Computed values

compound	system	theory	remark	result
the aqueous cleavage of the Ge-Si bond of GeH2(SiH3)-SiH3 (a cluster model of SiGe) by HF	2 further explicit waters, etchant at 1 mol/L, direct path with no adduct	DLPNO-CCSD(T)/CBS//B3LYP-D4 plus ωB97M-V/SMD solvation	this method missed its lab check; the change with temperature is unreliable; ωB97M-V's barriers for Ge and SiGe are far above those from measured etch rates	log10(k<sub>Eyring</sub>/s⁻¹) per bond at 80 °C with 1 mol/L etchant -19.9
wet-etch step in which HF and H<sub>3</sub>O⁺ in water jointly break the Hf-O bond of the HfO<sub>2</sub> cluster model HfF<sub>3</sub>-OHf(OH)<sub>3</sub>	3 more waters included explicitly, 1 mol dm⁻³ etchant with its components already associated, metal first takes up the new ligand	LC-ωPBE-D3(BJ)/SMD//B3LYP-D4	this method missed its lab check; the change with temperature is unreliable; the metal has fewer neighbors than in many solids, so may react far more easily than its film; the metal may hold too few waters; ωB97M-V's barriers on metals are below measured ones; forms with a further bridge, which can be much lower, were left out	per-bond log10 TST rate (rate in s⁻¹) for 1 M preassociated etchant at T = 80 °C 5.8
HF-assisted hydrolysis of the Si–O bond in Si(OH)<sub>3</sub>-OH in water	3 additional explicit water molecules, 1 M etchant, associative mechanism	PBE0-D3(BJ)/SMD//B3LYP-D4	this method missed its lab check; the change with temperature is unreliable	log10(k<sub>Eyring</sub>/s⁻¹) per bond at 80 °C with 1 mol/L etchant -0.5